Calculations on the Ru_Al–F_Al pair (with F off-center) in aluminium (space group Fm-3m, No. 225) (4.35 Å pair in a 108-site cell, parent sites 2.82 Å apart, no host atom common to both first shells, F–Al coordination number 3) with RPBE on rescaled r²SCAN geometries (remark: the same calculation in r2SCAN missed its lab check on indium's pairs in Cu and Ag; may include binding to the vacancy beside F; may not be converged with the k-mesh) yield a binding energy (positive for attraction) of -0.028 eV.

Calculations on one Cl atom on free-standing monolayer h-BN with a four-atom hole (one B and its three neighbours) with HSE06-D3(BJ) on r²SCAN+rVV10 geometries (remark: barely checked against measurements) yield a BE at the most stable site (vs. gas-phase atom, positive if bound) of 2.24 eV, an E_ads(½ Cl2) at the deepest site of -0.92 eV and an energy of the most stable site referenced to the pristine-sheet adatom of -1.74 eV.

Calculations on one Mg atom on free-standing pristine monolayer GaSe with RPBE on r²SCAN+rVV10 geometries (remark: the same calculation in r2SCAN+rVV10 missed its lab check; a lower state that displaces an atom of the sheet isn't counted) yield an E_sheet + E_free atom − E_sheet+atom at the most stable site of -0.07 eV.

Calculations on one B atom on free-standing pristine monolayer 1H-MoS2 with RPBE-D3(0) on r²SCAN+rVV10 geometries (remark: barely checked against measurements) yield a BE at the most stable site (vs. gas-phase atom, positive if bound) of 2.76 eV.

Calculations on the Mn-O pair (Mn on Cu's site and interstitial O) in CuAl2 (space group I4/mcm) (θ phase structure, 96-site supercell, 3.84 Å apart, sharing 1 host neighbour, O beside 4 Al) with RPBE on rescaled r²SCAN geometries (remark: not checked against measurements; the functionals find different magnetic states) yield a binding energy (positive for attraction) of 0.083 eV.

Calculations on one Pb atom on free-standing 1H-MoS2 single layer with one column of S (upper and lower) substituted by O with r²SCAN+rVV10 (remark: this method missed its lab check) yield an E_sheet + E_free atom − E_sheet+atom at the most stable site of 1.32 eV, a transition-state energy relative to the isolated atom, for passage through the sheet of 5.59 eV, a most favorable site energy measured from bulk lead of 1.78 eV, a transition-state energy for passing through the sheet, relative to bulk Pb of 8.69 eV, a most favourable site energy, adatom on the perfect sheet taken as zero of -0.21 eV and an energy of the penetration transition state referenced to the adatom on the pristine sheet of 6.70 eV.

Calculations on one Ca atom on free-standing monolayer 1T-SnS2 with one S vacancy in the upper face with RPBE on r²SCAN+rVV10 geometries (remark: the same calculation in r2SCAN+rVV10 missed its lab check; a lower state that displaces an atom of the sheet isn't counted) yield an E_sheet + E_free atom − E_sheet+atom at the most stable site of 3.97 eV and a most favourable site energy, adatom on the perfect sheet taken as zero of -0.67 eV.

With PBEsol on rescaled r²SCAN geometries, we obtain for the F-O pair (both atoms off-center substitutionals on Ir sites) in iridium (space group Fm-3m, No. 225) (108-atom host supercell) (remark: the same calculation in r2SCAN missed its lab check on indium's pairs in Cu and Ag; may include binding to the vacancies beside the guests; the two sharing one site, which wasn't tried, may be lower; the interaction reaches far, so further shells and periodic images may matter) a binding energy Eb in the most energetically favorable arrangement identified (positive values indicate attraction) of 1.365 eV.

With RPBE on r²SCAN+rVV10 geometries, we obtain for one Ta atom on a free-standing octahedral (1T) SnS2 monolayer missing one S atom from its upper face (remark: the same calculation in r2SCAN+rVV10 missed its lab check; may not be converged; at its deepest site the atom has taken the place of one Sn, which it pushed off) an E_sheet + E_free atom − E_sheet+atom at the most stable site of 8.51 eV and a most favourable site energy, adatom on the perfect sheet taken as zero of -1.93 eV.

With r²SCAN, we obtain for the Mn-N pair (Mn on Mo's site and interstitial N) in Mo (space group Im-3m) (108-site supercell, 3.52 Å apart, sharing 2 host neighbours, N beside 6 Mo) (remark: not checked against measurements; the functionals find different magnetic states; this functional magnetizes the host in some of these cells, perhaps spuriously; the interaction reaches far, so further shells and periodic images may matter) a binding energy (positive for attraction) of 0.153 eV.

With RPBE-D3(0) on r²SCAN+rVV10 geometries, we obtain for one H atom on free-standing graphene with a single C vacancy whose 3 rim atoms are replaced by N (remark: barely checked against measurements) a BE at the most stable site (vs. gas-phase atom, positive if bound) of 4.61 eV, an E_ads(½ H2) at the deepest site of -2.32 eV and an energy of the most stable site referenced to the pristine-sheet adatom of -3.78 eV.

With HSE06+rVV10 on r²SCAN+rVV10 geometries, we obtain for one Re atom on free-standing monolayer 1H-WS2 with two neighbouring empty S columns (remark: the same calculation in r2SCAN+rVV10 missed its lab check; at its deepest site the atom has taken the place of one W, which it pushed off) an E_sheet + E_free atom − E_sheet+atom at the most stable site of 5.07 eV and a most favourable site energy, adatom on the perfect sheet taken as zero of -4.24 eV.